Simulation summary

| Compound | Space group | Case | Method | Remark | Formation energy [eV] | measured |
|---|---|---|---|---|---|---|
| hexagonal molybdenum diboride | P6$_{3}$/mmc, No. 194 | neutral B monovacancy (site 3 of 3), 48-atom supercell, Mo-rich conditions | PBE | doubtful | 0.04 | - |
| orthorhombic HfO$_{8}$Ti$_{3}$ | Immm, No. 71 | neutral Ti monovacancy (site 1 of 2), 36-atom supercell, referenced to the pure elements | PBEsol | - | 15.42 | - |
| post-perovskite calcium iridate | - | neutral O monovacancy (4-fold site), 30-atom supercell, referenced to the pure elements | SCAN | doubtful: it includes the strain energy of another functional's geometry | 4.26 | - |
| In4Sb3As | P-43m | neutral As vacancy, 32-atom cell, from the pure elements | r2SCAN | doubtful: it includes the strain energy of another functional's geometry | 2.82 | - |
| orthorhombic CuNa$_{3}$O$_{2}$ | Ibam, No. 72 | neutral Na monovacancy (11-fold site), 24-atom supercell, referenced to the pure elements | PBEsol | - | 1.43 | - |
| rhombohedral boron subphosphide | R-3m, No. 166 | neutral B monovacancy (next to 6 B), 28-atom supercell, P-rich conditions | r²SCAN+D3(BJ) | doubtful: it includes the strain energy of another functional's geometry | 4.83 | - |
| orthorhombic tantala | Cmmm, No. 65 | neutral O monovacancy (site 3 of 3), 28-atom supercell, Ta-rich conditions | vdW-DF-C09 | - | 2.51 | - |
| monoclinic AlInN$_{8}$Y$_{6}$ | C2/m, No. 12 | neutral Li at an interstitial site, 32-atom supercell, referenced to the pure elements | r2SCAN | doubtful: it includes the strain energy of another functional's geometry | 2.99 | - |
| rhombohedral gallium arsenide | R-3m, No. 166 | neutral native As interstitial, 28-atom supercell, As-rich conditions | MACE-MPA-0 (machine-learned potential) | - | 1.92 | - |
| cubic titanium | Fm-3m, No. 225 | neutral native Ti interstitial, 27-atom supercell, referenced to the pure elements | revTPSS | doubtful: it includes the strain energy of another functional's geometry | 3.25 | - |
| SnSiC2 | P3m1 | neutral C vacancy (next to 4 Si), 32-atom cell, from the pure elements | MACE-MPA-0 (machine-learned potential) | - | 2.53 | - |
| orthorhombic GeO$_{4}$Si | C222$_{1}$, No. 20 | neutral Ge-on-Si antisite, 24-atom supercell, referenced to the pure elements | PBE | - | 3.53 | - |
| cubic yttrium hexaboride | Pm-3m, No. 221 | neutral Y monovacancy, 28-atom supercell, Y-rich conditions | LAK | doubtful: it includes the strain energy of another functional's geometry | 2.29 | - |
| trigonal Hf$_{4}$S$_{2}$Se$_{3}$Te$_{3}$ | P3m1, No. 156 | neutral Hf monovacancy (site 4 of 4), 36-atom supercell, referenced to the pure elements | PBE+D3(BJ) | - | 4.67 | - |
| Zn2SiO4 | I-42d | neutral Zn vacancy, 28-atom cell, from the pure elements | PBEsol | - | 6.43 | - |
| MgInAlO4 | R3m | neutral Cu interstitial, 28-atom cell, from the pure elements | PBEsol | doubtful: it includes the strain energy of another functional's geometry | 3.87 | - |
| CrFe2Al | Fm-3m | neutral Cr-on-Fe antisite, 32-atom cell, from the pure elements | PET-OMat-S (machine-learned potential) | - | 0.21 | - |
| tetragonal AlGaP$_{2}$ | P-4m2, No. 115 | neutral Ga monovacancy, 32-atom supercell, referenced to the pure elements | LDA | doubtful: it includes the strain energy of another functional's geometry | 4.90 | - |
| orthorhombic NbPt$_{2}$Si$_{3}$ | Pmc2$_{1}$, No. 26 | neutral Nb-on-Pt antisite (5-fold site), 24-atom supercell, referenced to the pure elements | PET-OMAD-S (machine-learned potential) | - | 2.07 | - |
| CdHgTe2 | P1 | neutral Cu interstitial, 24-atom cell, from the pure elements | PBE | - | 0.76 | - |
| monoclinic CHfN$_{4}$Zr$_{4}$ | C2/m, No. 12 | neutral N monovacancy (next to 3 Hf and 3 Zr), 30-atom supercell, referenced to the pure elements | PBE | doubtful: it includes the strain energy of another functional's geometry | 3.34 | - |
| monoclinic HgSe$_{6}$Zn$_{5}$ | Pm, No. 6 | neutral Se monovacancy (site 2 of 6), 24-atom supercell, referenced to the pure elements | r2SCAN | - | 3.99 | - |
| fcc palladium | - | neutral single vacancy, 27-atom supercell, referenced to the pure elements | PET-MAD-S 1.6 (machine-learned potential) | - | 1.56 | Pd (fcc, Fm-3m): vacancy formation energy 1.85 eV |
| trigonal PdPtSe$_{2}$Te$_{2}$ | P3m1, No. 156 | neutral Te monovacancy (next to 3 Pd), 24-atom supercell, referenced to the pure elements | PBE | doubtful: it includes the strain energy of another functional's geometry | 0.92 | - |